Calculated properties

## In3Sc4N7 [C2/m, no. 12]
PET-OMat-S (machine-learned potential) results
formation energy: -1.0 eV/atom